DFT results

Crystal & Case & Theory & Isotropic hyperfine parameter a for ¹⁷O [MHz] & Anisotropic part b of the ¹⁷O hyperfine interaction (A∥ = a$_{iso}$ + 2b) [MHz] & ¹⁷O NQCC [MHz] & Voronoi atomic spin population ρ [electrons] \\
\hline
monoclinic HfO$_{2}$ & La–Sn complex ($\mathrm{La_{Hf}}$–$\mathrm{Sn_{Hf}}$), charge 0, spin 1/2, about C1 symmetry, nucleus: O with 3 Hf at 2.05 to 2.12 Å, 2.7 Å from the atom with the most spin & DD-PBE0 on HSE06 geometries & -5.21 & -4.60 & 0.68 & 0.025 \\